Computed values

## cubic sodium tetraselenoantimonate [I-43m, cubic]
PBEsol+D3(BJ) results
computed band gap: 1.04 eV

## NaAlGe [F-43m, cubic]
DFT-HSE06 results
computed band gap: 0.78 eV

## Sr2LaSbO6 [C2/m, monoclinic]
GW (G0W0 from HSE06) results
computed band gap: 6.07 eV

## Nb2WAlC2 [P63mc, hexagonal]
DFT-HSE06 results
computed band gap: 0.00 eV

## lead monotelluride [P63/mmc, hexagonal], +1.2% biaxial strain in the (11-20) plane
LC-ωPBE+SOC results
computed band gap: 3.04 eV
measured: unstrained PbTe (Fm-3m): band gap = 0.32 eV (298 K)

## Cs2Li4Br5Cl [I-42m, tetragonal], +3.6% shear strain between [100] and [001]
CAM-B3LYP results
computed band gap: 8.84 eV

## Mg4RhPd2Au [R-3m, rhombohedral]
DFT-HSE06 results
computed band gap: 0.00 eV

## WCo [Pmma, orthorhombic], -0.75% biaxial strain in the (001) plane
TASK results
computed band gap: 0.00 eV

## SrZn2P4 [I4/mmm, tetragonal]
DFT-HSE06 results
computed band gap: 0.00 eV

## Ba2LaFeO6 [Fm-3m, cubic]
BLYP results
remark: not the ground state
computed band gap: 0.46 eV

## Si2MoVN4 [P3m1, trigonal]
DFT-HSE06 results
computed band gap: 0.00 eV

## Cd2SnS2Te [P3m1, trigonal]
DFT (LDA) results
computed band gap: 0.00 eV

## BeZnSn2As4 [I-4, tetragonal], on the lattice of BeCdSn2As4
DFT (LDA) results
remark: doubtful: the gap is so narrow that the bands may be crossed or inverted
computed band gap: 0.03 eV

## Ta4Rh [I4/m, tetragonal]
optB88-vdW results
computed band gap: 0.00 eV

## Si2S3O [C2, monoclinic]
r²SCAN+D3(BJ)-ATM results
computed band gap: 3.75 eV

## AsPO4 [Cmcm]
B1WC results
computed band gap: 5.09 eV